First-principles data

We ran RPBE//r²SCAN+rVV10 on the reaction Al(HCOO)* + F* + HCOOH(g) → Al(HCOO)2* + HF(g) at a top Al atom (originally bonded to 3 F and 3 O) on fluorinated α-Al2O3(0001), with 10.2 F per nm² (in a rebuilt form of the surface, 1.37 nm² cell) (remark: not checked against measurements; the starting site has a lower form; the surface has many rebuilt forms, and lower ones may exist) and found that its reaction energy of the ligand's uptake is -0.24 eV.
When the reaction AlCl2* + F* + SiCl4(g) → AlCl3* + SiFCl3(g) at a top Al atom (originally bonded to 5 F) on amorphous AlF$_3$ (a-AlF$_3$) (1.39 nm² supercell) is calculated with ωB97M-V//r²SCAN+rVV10 (remark: not checked against measurements; a state may be metastable; one site of one small amorphous model), the reaction energy of the ligand's uptake is 0.34 eV.
We ran ωB97M-V//r²SCAN+rVV10 on the reaction HfH3* + F* + SiH4(g) → HfH4* + SiH3F(g) at a top Hf atom (originally bonded to 5 F and 1 O) on amorphous HfO$_2$ (6.7 F nm⁻²) (1.19 nm² supercell) (remark: not checked against measurements; one patch of a glass that a learned potential made; the surface is metastable, as it has a lower form) and found that its reaction energy of the ligand's uptake is 1.03 eV.
We ran r²SCAN+rVV10 on the reaction Zn* + F* + Ga(NMe2)3(g) → Zn(NMe2)* + GaF(NMe2)2(g) at a top Zn atom (originally bonded to 4 F and 1 O) on fluorinated wz-ZnO(10$\bar{1}$0), 11.9 F nm⁻² (1.34 nm² supercell) (remark: not checked against measurements; the surface is metastable, as it has a lower form) and found that its reaction energy of the ligand's uptake is -0.80 eV.